Simulation summary

Calculations on As1 Sn1 Sr1 (Cmcm) with DFT (PBEsol) yield a theoretical energy gap of 0.00 eV.
Calculations on Cu2 Si1 Sr1 (P63/mmc) with OFR2 yield a DOS within ~0.2 eV of E_F of 0.350 states/eV per atom.
Calculations on I6 Li2 Ti1 (R-3) (same cell size and shape as Li2HfI6) with DFT-LDA (remark: without LO-TO splitting) yield a top zone-centre optical mode of 292 cm⁻¹.
Calculations on RuW2N3 (R32) with SCAN yield a DOS within ~0.4 eV of E_F of 0.490 states/eV per atom.
Calculations on Sr2CdPAs (P21/m) with DFT (PBEsol) yield a B_0 of 45 GPa.
With HSE06 hybrid DFT, we obtain for BiNbO4 (I41/a) a formation enthalpy of -2.11 eV atom⁻¹.
Calculations on In3 Rh2 (P-3m1) with HSE06 hybrid DFT yield a theoretical energy gap of 0.00 eV.
With PET-OMAD-S (machine-learned potential), we obtain for Zr4P3N (Pm-3m) a Debye temperature from elastic constants of 448.2 K.
With LAK, we obtain for As1 Bi1 Se1 Zn1 (R3m) (same cell size and shape as ZnInAsSe) a theoretical lowest direct bandgap of 0.956 eV.
Calculations on Mg4 S1 Se2 Te1 (R3m) with r2SCAN meta-GGA yield an electron effective mass m* of 0.24 mₑ.
Calculations on BeHg4S4Se (R3m) with r²SCAN0 yield a theoretical lowest direct bandgap of 1.252 eV.
Calculations on Ca1 Ir2 Ti1 (P4/mmm) with RPA@r²SCAN yield a formation enthalpy of -0.59 eV atom⁻¹.